Computed values

1. LiCrSi2O6 (C2/c): r2SCAN+U modulus of rigidity 79 GPa, Young's modulus (Y) 198 GPa
2. CaAg4Al2 (I4/mmm, #139): r2SCAN meta-GGA net spin moment 0.0 μ_B/atom